cubic ZrAl₆ in #225 | HSE | energy of formation: -0.25 eV per atom
cubic HfAgF₆ in #225 | PET-MAD-S 1.6 (machine-learned potential) | energy of formation: -2.95 eV per atom
rhombohedral Mg₃VRh₄ in #166 | LDA (remark: doubtful: it includes the strain energy of another functional's geometry) | energy of formation: -0.49 eV per atom
Rb2CuCl3 in I4/mmm | HSE | energy of formation: -1.42 eV per atom
trigonal SrCu₂PbSb₂ in #164 | GGA-PBEsol | energy of formation: -0.31 eV per atom
monoclinic PtPdNiSi₃ in #6 | SevenNet-0 (machine-learned potential) | energy of formation: -0.47 eV per atom
hexagonal CdZr₃C₂ in #194 | SOGGA | energy of formation: -0.72 eV per atom
rhombohedral WMo₂Ni in #166 | r²SCAN | energy of formation: 0.39 eV per atom
monoclinic BeCuGaSe₃ in #8, Cm order with 57% unlike pairs | PET-OMat-S+D3(BJ) (machine-learned potential) | energy of formation: -0.49 eV per atom
tetragonal Ag₃InAl₂Se₆ in #82 | r²SCAN | energy of formation: -0.67 eV per atom
monoclinic MgHg₂S₃ in #8, Cm order | WC (remark: doubtful: it includes the strain energy of another functional's geometry) | energy of formation: -0.61 eV per atom
monoclinic Sr₂HfH₈ in #12 | OFR2 (remark: doubtful: it includes the strain energy of another functional's geometry) | energy of formation: -0.29 eV per atom